orthorhombic Y2PdAu3 (Pmm2, orthorhombic) was studied in r²SCAN, where its reflectivity for light of wavelength 450 nm equals 38 %, its reflectivity for light of wavelength 550 nm equals 46 %, its reflectivity for light of wavelength 633 nm equals 52 % and its reflectivity for light of wavelength 650 nm equals 53 %.